{"formula": "In1 Pt2 Zr2", "sg": "P4₂/mnm", "xc": "r2SCAN meta-GGA", "volume [Å³/atom]": 19.4}